Calculated properties

compound & case & functional & remark & shortest bond from adsorbate Cl to surface Zn [Å] & shortest bond from adsorbate Mo to surface O [Å] & largest change in Mo-Cl bond length on adsorption [Å] \\
\hline
adsorbed MoCl$_5$ on a fluorinated wz-ZnO (10$\bar{1}$0) surface carrying 11.9 F atoms per nm² & adsorbed without dissociation, 0.75/nm² & r2SCAN+rVV10 & partly dissociated, with a bond stretched by over 18%; the surface is metastable, as it has a lower form; at best metastable, as a reacted form is lower in r2SCAN+rVV10; a bond of the surface opens & 2.22 & 1.68 & 0.501 \\